Simulation summary

amorphous InGaZnO4 generated with a cooling rate of 270 K/ps, In atom (neighbours O at 2.05, 2.16, 2.20, 2.21, 2.28 and 2.30 Å; nearest metal Zn at 2.73 Å; 4.7 Å from the defect) at an O vacancy (charge +1; the missing O was bonded to 1 In, 1 Ga and 2 Zn; nearest metals Ga at 1.7 Å, In at 2.4 Å, Zn at 2.4 Å, Zn at 2.9 Å and Zn at 3.4 Å) / HSE06 on r2SCAN geometries (remark: not checked against measurements; a learned potential made the glass; the structure isn't a minimum in HSE06; this method's Ga and In couplings were 30 to 70% too small in two measured radicals; the isotropic part lacks core polarization; this form is never the stable one in HSE06) / isotropic ¹¹⁵In hyperfine coupling 30.5 MHz / principal ¹¹⁵In hyperfine value (smallest in size) 28.7 MHz / principal ¹¹⁵In hyperfine value (middle in size) 28.9 MHz / principal ¹¹⁵In hyperfine value (largest in size) 34.0 MHz
amorphous oxide of In and Zn in the atomic ratio 1:1, metal with the most spin at an O vacancy (charge +1) / HSE06 on r2SCAN geometries (remark: not checked against measurements; a learned potential made the glass; this method's Ga and In couplings were 30 to 70% too small in two measured radicals; the isotropic part lacks core polarization; such forms are almost never the stable ones; most sites may ionize in a larger cell) / isotropic ¹¹⁵In hyperfine coupling (mean over 14 sites where that is In) 2988 MHz / isotropic ¹¹⁵In hyperfine coupling (lowest of 14 sites where that is In) 1242 MHz / isotropic ¹¹⁵In hyperfine coupling (highest of 14 sites where that is In) 5351 MHz / scatter (1σ) of the isotropic ¹¹⁵In hyperfine coupling (over 14 sites where that is In) 1281 MHz / isotropic ¹¹⁵In hyperfine coupling (mean over the 10 sites where it's bonded to 4 O) 3211 MHz / isotropic ¹¹⁵In hyperfine coupling (mean over the 3 sites where it's bonded to 5 O) 2522 MHz
a-In–Ga–Zn–O with cation ratio In:Ga:Zn = 4:1:1, In atom (neighbours O at 2.06, 2.10, 2.10, 2.14 and 2.29 Å; nearest metal Ga at 3.06 Å; 5.05 Å from the defect) at an O vacancy (charge +1; the missing O was bonded to 4 In; nearest metals In at 2.2 Å, In at 2.3 Å, In at 2.5 Å, In at 2.7 Å and Ga at 3.3 Å) / LAK on r2SCAN geometries (remark: not checked against measurements; a learned potential made the glass; it may ionize in a larger cell; the isotropic part lacks core polarization; this form is never the stable one in HSE06) / isotropic ¹¹⁵In hyperfine coupling 161 MHz / principal ¹¹⁵In hyperfine value (smallest in size) 157 MHz / principal ¹¹⁵In hyperfine value (middle in size) 157 MHz / principal ¹¹⁵In hyperfine value (largest in size) 169 MHz
a-In–Ga–Zn–O with cation ratio In:Ga:Zn = 1:1:2, In atom (neighbours O at 2.14, 2.14, 2.14, 2.16, 2.21 and 2.28 Å; nearest metal Zn at 3.03 Å; 5.08 Å from the defect) at an O vacancy (charge +1; the missing O was bonded to 1 In and 2 Ga; nearest metals Ga at 1.8 Å, In at 2.3 Å, Ga at 3.0 Å, Zn at 3.1 Å and Ga at 3.4 Å) / r2SCAN meta-GGA (remark: not checked against measurements; a learned potential made the glass; it may ionize in a larger cell; this method's Ga and In couplings were 30 to 70% too small in two measured radicals; the isotropic part lacks core polarization; this form is never the stable one in HSE06) / isotropic ¹¹⁵In hyperfine coupling 119 MHz / principal ¹¹⁵In hyperfine value (smallest in size) 117 MHz / principal ¹¹⁵In hyperfine value (middle in size) 117 MHz / principal ¹¹⁵In hyperfine value (largest in size) 122 MHz
a-In–Ga–Zn–O with cation ratio In:Ga:Zn = 3:2:1, In atom (neighbours O at 2.03, 2.12, 2.13, 2.18 and 2.29 Å; nearest metal Ga at 3.13 Å; 4.57 Å from the defect) at an O vacancy holding one H (charge 0; as H on metal; the missing O was bonded to 2 In and 1 Ga; nearest metals Ga at 1.9 Å, In at 2.0 Å, In at 2.3 Å, Ga at 3.3 Å and Zn at 3.4 Å) / LAK on r2SCAN geometries (remark: not checked against measurements; a learned potential made the glass; it may ionize in a larger cell; the isotropic part lacks core polarization; this form is never the stable one in HSE06) / isotropic ¹¹⁵In hyperfine coupling 87.0 MHz / principal ¹¹⁵In hyperfine value (smallest in size) 84.0 MHz / principal ¹¹⁵In hyperfine value (middle in size) 84.0 MHz / principal ¹¹⁵In hyperfine value (largest in size) 93.0 MHz
a-In–Ga–Zn–O with cation ratio In:Ga:Zn = 5:1:3, In atom (neighbours O at 2.09, 2.10, 2.15, 2.15 and 2.27 Å; nearest metal Zn at 3.09 Å; 5.23 Å from the defect) at an O vacancy (charge +1; the missing O was bonded to 3 In and 1 Zn; nearest metals Zn at 1.8 Å, In at 2.2 Å, In at 2.3 Å, In at 2.5 Å and In at 3.6 Å) / LAK on r2SCAN geometries (remark: not checked against measurements; a learned potential made the glass; it may ionize in a larger cell; the isotropic part lacks core polarization; this form is never the stable one in HSE06) / isotropic ¹¹⁵In hyperfine coupling 69.2 MHz / principal ¹¹⁵In hyperfine value (smallest in size) 67.8 MHz / principal ¹¹⁵In hyperfine value (middle in size) 68.2 MHz / principal ¹¹⁵In hyperfine value (largest in size) 71.5 MHz
a-In–Ga–Zn–O with cation ratio In:Ga:Zn = 3:1:2, In atom (neighbours O at 2.08, 2.09, 2.18, 2.39 and 2.53 Å; nearest metal Zn at 3.24 Å; 1.98 Å from the defect) with the most spin in its sphere at an O vacancy (charge +1; the missing O was bonded to 3 In; nearest metals In at 2.0 Å, In at 2.0 Å, In at 2.2 Å, Ga at 3.5 Å and Zn at 3.7 Å) / r2SCAN meta-GGA (remark: not checked against measurements; a learned potential made the glass; this method's Ga and In couplings were 30 to 70% too small in two measured radicals; the isotropic part lacks core polarization; this form is never the stable one in HSE06) / isotropic ¹¹⁵In hyperfine coupling 1764 MHz / principal ¹¹⁵In hyperfine value (smallest in size) 1710 MHz / principal ¹¹⁵In hyperfine value (middle in size) 1712 MHz / principal ¹¹⁵In hyperfine value (largest in size) 1871 MHz
amorphous In-Ga-Zn oxide (In:Ga:Zn = 2:1:2), In atom (neighbours O at 2.09, 2.18, 2.20, 2.20 and 2.22 Å; nearest metal Zn at 3.05 Å; 4.85 Å from the defect) at an O vacancy (charge +1; the missing O was bonded to 2 In and 2 Zn; nearest metals Zn at 1.8 Å, Zn at 1.9 Å, In at 2.2 Å, In at 2.6 Å and Ga at 3.3 Å) / LAK on r2SCAN geometries (remark: not checked against measurements; a learned potential made the glass; it may ionize in a larger cell; the isotropic part lacks core polarization; this form is never the stable one in HSE06) / isotropic ¹¹⁵In hyperfine coupling 67.1 MHz / principal ¹¹⁵In hyperfine value (smallest in size) 66.4 MHz / principal ¹¹⁵In hyperfine value (middle in size) 66.7 MHz / principal ¹¹⁵In hyperfine value (largest in size) 68.2 MHz
amorphous In-Ga-Zn oxide (In:Ga:Zn = 1:2:1), In atom (neighbours O at 2.13, 2.18, 2.20, 2.22 and 2.46 Å; nearest metal Zn at 3.15 Å; 1.93 Å from the defect) with the most spin in its sphere at an O vacancy (charge +1; the missing O was bonded to 1 In, 1 Ga and 1 Zn; nearest metals In at 1.9 Å, Zn at 2.0 Å, Ga at 2.7 Å, Zn at 3.4 Å and Ga at 3.5 Å) / r2SCAN meta-GGA (remark: not checked against measurements; a learned potential made the glass; it may ionize in a larger cell; this method's Ga and In couplings were 30 to 70% too small in two measured radicals; the isotropic part lacks core polarization; this form is never the stable one in HSE06) / isotropic ¹¹⁵In hyperfine coupling 3721 MHz / principal ¹¹⁵In hyperfine value (smallest in size) 3656 MHz / principal ¹¹⁵In hyperfine value (middle in size) 3657 MHz / principal ¹¹⁵In hyperfine value (largest in size) 3852 MHz
amorphous oxide of In and Ga in the atomic ratio 1:1, In atom (neighbours O at 2.06, 2.11, 2.15, 2.20, 2.23 and 2.43 Å; nearest metal In at 3.30 Å; 4.75 Å from the defect) at an O vacancy (charge +1; the missing O was bonded to 2 In and 1 Ga; nearest metals Ga at 1.7 Å, In at 1.9 Å, In at 2.7 Å, Ga at 3.1 Å and Ga at 3.3 Å) / LAK on r2SCAN geometries (remark: not checked against measurements; a learned potential made the glass; the isotropic part lacks core polarization; this form is never the stable one in HSE06) / isotropic ¹¹⁵In hyperfine coupling 35.8 MHz / principal ¹¹⁵In hyperfine value (smallest in size) 34.8 MHz / principal ¹¹⁵In hyperfine value (middle in size) 34.9 MHz / principal ¹¹⁵In hyperfine value (largest in size) 37.9 MHz
a-In–Ga–Zn–O with cation ratio In:Ga:Zn = 1:3:6, In atom (neighbours O at 2.17, 2.17, 2.18, 2.19, 2.25 and 2.25 Å; nearest metal Zn at 2.98 Å; 4.71 Å from the defect) at an O vacancy (charge +1; the missing O was bonded to 4 Zn; nearest metals Zn at 1.9 Å, Zn at 2.0 Å, Zn at 2.3 Å, Zn at 2.5 Å and Zn at 2.6 Å) / HSE06 on r2SCAN geometries (remark: not checked against measurements; a learned potential made the glass; it may ionize in a larger cell; this method's Ga and In couplings were 30 to 70% too small in two measured radicals; the isotropic part lacks core polarization; this form is never the stable one in HSE06) / isotropic ¹¹⁵In hyperfine coupling 113 MHz / principal ¹¹⁵In hyperfine value (smallest in size) 112 MHz / principal ¹¹⁵In hyperfine value (middle in size) 112 MHz / principal ¹¹⁵In hyperfine value (largest in size) 114 MHz
amorphous oxide of In and Ga in the atomic ratio 3:1, In atom (neighbours O at 2.09, 2.17, 2.18, 2.22, 2.23 and 2.30 Å; nearest metal In at 3.22 Å; 7.03 Å from the defect) at an O vacancy holding one H (charge 0; as H on metal; the missing O was bonded to 2 In and 2 Ga; nearest metals Ga at 2.0 Å, In at 2.3 Å, Ga at 2.4 Å, In at 2.4 Å and Ga at 3.4 Å) / r2SCAN meta-GGA (remark: not checked against measurements; a learned potential made the glass; it may ionize in a larger cell; this method's Ga and In couplings were 30 to 70% too small in two measured radicals; the isotropic part lacks core polarization; this form is never the stable one in HSE06) / isotropic ¹¹⁵In hyperfine coupling 65.2 MHz / principal ¹¹⁵In hyperfine value (smallest in size) 64.7 MHz / principal ¹¹⁵In hyperfine value (middle in size) 64.9 MHz / principal ¹¹⁵In hyperfine value (largest in size) 66.0 MHz
amorphous In-Ga-Zn oxide (In:Ga:Zn = 2:1:1), In atom (neighbours O at 2.04, 2.10, 2.11 and 2.18 Å; nearest metal Zn at 2.94 Å; 2.47 Å from the defect) at an O vacancy (charge +1; the missing O was bonded to 3 In and 1 Zn; nearest metals In at 2.1 Å, Zn at 2.2 Å, In at 2.3 Å, In at 2.5 Å and Ga at 3.3 Å) / HSE06 on r2SCAN geometries (remark: not checked against measurements; a learned potential made the glass; it may ionize in a larger cell; this method's Ga and In couplings were 30 to 70% too small in two measured radicals; the isotropic part lacks core polarization; this form is never the stable one in HSE06) / isotropic ¹¹⁵In hyperfine coupling 313 MHz / principal ¹¹⁵In hyperfine value (smallest in size) 309 MHz / principal ¹¹⁵In hyperfine value (middle in size) 310 MHz / principal ¹¹⁵In hyperfine value (largest in size) 320 MHz
a-In–Ga–Zn–O with cation ratio In:Ga:Zn = 10:1:1, In atom (neighbours O at 2.08, 2.09, 2.14, 2.26 and 2.28 Å; nearest metal In at 3.20 Å; 2.19 Å from the defect) at an O vacancy (charge +1; the missing O was bonded to 4 In; nearest metals In at 2.2 Å, In at 2.2 Å, In at 2.3 Å, In at 2.3 Å and In at 3.4 Å) / r2SCAN meta-GGA (remark: not checked against measurements; a learned potential made the glass; it may ionize in a larger cell; this method's Ga and In couplings were 30 to 70% too small in two measured radicals; the isotropic part lacks core polarization; this form is never the stable one in HSE06) / isotropic ¹¹⁵In hyperfine coupling 422 MHz / principal ¹¹⁵In hyperfine value (smallest in size) 404 MHz / principal ¹¹⁵In hyperfine value (middle in size) 405 MHz / principal ¹¹⁵In hyperfine value (largest in size) 457 MHz
a-In–Ga–Zn–O with cation ratio In:Ga:Zn = 2:1:3, In atom (neighbours O at 2.07, 2.10, 2.20, 2.26 and 2.31 Å; nearest metal Zn at 3.18 Å; 5.22 Å from the defect) at an O vacancy (charge +1; the missing O was bonded to 1 Ga and 3 Zn; nearest metals Ga at 1.8 Å, Zn at 1.9 Å, Zn at 2.4 Å, Zn at 2.4 Å and Zn at 3.3 Å) / LAK on r2SCAN geometries (remark: not checked against measurements; a learned potential made the glass; it may ionize in a larger cell; the isotropic part lacks core polarization; this form is never the stable one in HSE06) / isotropic ¹¹⁵In hyperfine coupling 57.6 MHz / principal ¹¹⁵In hyperfine value (smallest in size) 56.3 MHz / principal ¹¹⁵In hyperfine value (middle in size) 56.4 MHz / principal ¹¹⁵In hyperfine value (largest in size) 60.0 MHz
amorphous In-Ga-Zn oxide (In:Ga:Zn = 2:3:1), In atom (neighbours O at 2.16, 2.17, 2.20, 2.24, 2.37 and 2.46 Å; nearest metal In at 3.08 Å; 5.22 Å from the defect) at an O vacancy (charge +1; the missing O was bonded to 2 In and 2 Ga; nearest metals Ga at 1.9 Å, In at 2.0 Å, In at 2.6 Å, Ga at 2.7 Å and Zn at 3.0 Å) / HSE06 on r2SCAN geometries (remark: not checked against measurements; a learned potential made the glass; this method's Ga and In couplings were 30 to 70% too small in two measured radicals; the isotropic part lacks core polarization; this form is never the stable one in HSE06) / isotropic ¹¹⁵In hyperfine coupling 31.4 MHz / principal ¹¹⁵In hyperfine value (smallest in size) 30.6 MHz / principal ¹¹⁵In hyperfine value (middle in size) 30.7 MHz / principal ¹¹⁵In hyperfine value (largest in size) 32.9 MHz
amorphous oxide of In and Ga in the atomic ratio 1:5, In atom (neighbours O at 2.00, 2.04, 2.23, 2.28, 2.45 and 2.47 Å; nearest metal Ga at 3.30 Å; 5.88 Å from the defect) at an O vacancy holding one H (charge 0; as H on metal; the missing O was bonded to 3 Ga; nearest metals Ga at 1.8 Å, Ga at 1.9 Å, Ga at 2.2 Å, Ga at 3.3 Å and In at 3.9 Å) / LAK on r2SCAN geometries (remark: not checked against measurements; a learned potential made the glass; the structure isn't a minimum in HSE06; the isotropic part lacks core polarization; this form is never the stable one in HSE06) / isotropic ¹¹⁵In hyperfine coupling 66.0 MHz / principal ¹¹⁵In hyperfine value (smallest in size) 64.7 MHz / principal ¹¹⁵In hyperfine value (middle in size) 65.0 MHz / principal ¹¹⁵In hyperfine value (largest in size) 68.1 MHz
amorphous oxide of In and Ga in the atomic ratio 2:1, In atom (neighbours O at 2.12, 2.14, 2.15, 2.16 and 2.25 Å; nearest metal In at 3.21 Å; 4.45 Å from the defect) at an O vacancy (charge +1; the missing O was bonded to 2 In and 1 Ga; nearest metals In at 1.8 Å, In at 2.1 Å, Ga at 2.6 Å, Ga at 3.2 Å and Ga at 3.4 Å) / LAK on r2SCAN geometries (remark: not checked against measurements; a learned potential made the glass; the isotropic part lacks core polarization; this form is never the stable one in HSE06) / isotropic ¹¹⁵In hyperfine coupling 63.2 MHz / principal ¹¹⁵In hyperfine value (smallest in size) 62.5 MHz / principal ¹¹⁵In hyperfine value (middle in size) 63.0 MHz / principal ¹¹⁵In hyperfine value (largest in size) 64.0 MHz
a-In–Ga–Zn–O with cation ratio In:Ga:Zn = 1:3:2, In atom (neighbours O at 2.11, 2.15, 2.15, 2.19 and 2.25 Å; H at 2.17 Å; nearest metal Ga at 2.99 Å; 2.17 Å from the defect) at interstitial H (charge 0; as H on metal; nearest metals Zn at 1.9 Å, In at 2.2 Å, Ga at 2.2 Å, Ga at 3.1 Å and Ga at 3.3 Å) / HSE06 on r2SCAN geometries (remark: a learned potential made the glass; the structure isn't a minimum in HSE06; this method's Ga and In couplings were 30 to 70% too small in two measured radicals; the isotropic part lacks core polarization; this form is never the stable one in HSE06) / isotropic ¹¹⁵In hyperfine coupling -231 MHz / principal ¹¹⁵In hyperfine value (smallest in size) -224 MHz / principal ¹¹⁵In hyperfine value (middle in size) -231 MHz / principal ¹¹⁵In hyperfine value (largest in size) -237 MHz